Within ωB97M-V/SMD//B3LYP-D4, the third transition state in the aqueous cleavage of the Si-O bond of Si(OH)2F-OSiH3 (a cluster model of SiO2) by water (helped by NH4⁺) (3 further explicit waters, etchant at 1 mol/L, associative path; at this point: H transfer) is found to have a WBI(Si–O_leaving) of 0.42, a charge of the central Si in Knizia's intrinsic atomic orbital scheme of 1.93 e and an IAO-derived partial atomic charge on the O being displaced of -0.88 e.

Within ωB97M-V/SMD//B3LYP-D4, the fourth transition state in the aqueous cleavage of the Si-O bond of Si(OSiH3)(OH)2-OSiH3 (a cluster model of SiO2) by water (helped by NH4⁺) (3 further explicit waters, etchant at 1 mol/L, associative path; at this point: Si-O breaks) is found to have a WBI(Si–O_leaving) of 0.24, a charge of the central Si in Knizia's intrinsic atomic orbital scheme of 1.89 e and an IAO-derived partial atomic charge on the O being displaced of -0.86 e.

Within ωB97M-V/SMD//B3LYP-D4, the second transition state in the aqueous cleavage of the Si-O bond of Si(OSiH3)2(CH3)-OSiH3 (a cluster model of a low-k organosilicate) by H2F3⁻ (3 further explicit waters, etchant at 1 mol/L, associative path; at this point: Si-O breaks and 2 H transfers) is found to have a WBI(Si–O_leaving) of 0.39, a charge of the central Si in Knizia's intrinsic atomic orbital scheme of 1.80 e and an IAO-derived partial atomic charge on the O being displaced of -0.93 e.

TS1 for Si–O cleavage by H3PO4 in the SiO2 cluster model Si(OSiH3)(OH)F-OSiH3 in aqueous solution (3 further explicit waters, etchant at 1 mol/L, associative path; at this point: Si-O forms) was studied in ωB97M-V/SMD//B3LYP-D4, where its WBI(Si–O_leaving) equals 0.73, its charge of the central Si in Knizia's intrinsic atomic orbital scheme equals 1.95 e, its IAO-derived partial atomic charge on the O being displaced equals -1.01 e and its Si-O WBO (bond being formed) equals 0.24.